InScSiGeO$_7$ [P1] / PBE / lattice parameter along the a axis: 4.872 Å / b: 5.505 Å / length of lattice vector c: 5.509 Å / theoretical density: 4.456 g/cc / mean nearest-neighbour distance: 1.769 Å
holmium chromium iron arsenide HoCr$_2$Fe$_4$As$_6$ [Cmcm] / PBE / lattice parameter along the a axis: 8.058 Å / b: 18.12 Å / length of lattice vector c: 5.276 Å